Simulation summary

## Ga-terminated GaAs(001) capped with Al2O3, Ga atom (bonded to 4 As at 2.45 to 2.47 Å; 9.0 Å into the GaAs from the interface) in a stack
HSE06 ΔSCF results
remark: atoms' shifts narrowly missed their lab check; one small model of the interface
ΔBE(Ga 2p) vs. the GaAs interior mean: 0.01 eV